1. ZrTa5C6 (P-3m1), B substituting for C (site 1 of 3), 1 in 24: r²SCAN DOS near E$_{F}$ (about ±0.4 eV) 0.275 states/eV per atom